Pd<sub>2</sub>B (Pnnm), biaxially strained by -3.6% in the (100) plane | optB88-vdW | min. optical phonon freq. at Γ (imag. as negative) 96.54 cm^-1
Al<sub>3</sub>GaP<sub>2</sub>As<sub>2</sub> (Amm2) | HSE | atomic volume 21.7 Å^3/atom